Boltzmann equation in r2SCAN predicts that SrEr2O4 [Pnma] has a fractional contribution of intermode tunnelling to κph at T = 300 K from the phonon Boltzmann equation in r2SCAN of 7.33 %, a κL anisotropy (max/min) at 300 K from the r²SCAN phonon BTE of 2.65, a lowest directional κL at 300 K (r2SCAN, phonon BTE) of 3.50 W m⁻¹ K⁻¹, a mean relative spectral width of the phonon modes at 300 K from Boltzmann transport theory at the r²SCAN level of 2.30 % and a r2SCAN direction-averaged lattice thermal conductivity κL at 300 K of 5.5 W m⁻¹ K⁻¹.